| Crystal | Case | Method | Remark | Integral formation energy per adsorbate at 0.7 nm⁻² coverage, vs. SiH₄(g), HCl(g) and H₂(g) [eV] | Integral formation energy per adsorbate at 2.6 nm⁻² coverage, vs. SiH₄(g), HCl(g) and H₂(g) [eV] | Integral formation energy per adsorbate at 3.9 nm⁻² coverage, vs. SiH₄(g), HCl(g) and H₂(g) [eV] | Integral formation energy per adsorbate at 7.8 nm⁻² coverage, vs. SiH₄(g), HCl(g) and H₂(g) [eV] | Integral formation energy per adsorbate at 8.5 nm⁻² coverage, vs. SiH₄(g), HCl(g) and H₂(g) [eV] |
|---|---|---|---|---|---|---|---|---|
| SiCl adlayer on Si-terminated NbSi₂(101̄2) | slab cell with a surface area of 1.53 nm² | RPBE//rev-vdW-DF2 | not checked against measurements | -1.16 | -1.19 | -1.16 | -0.75 | -0.65 |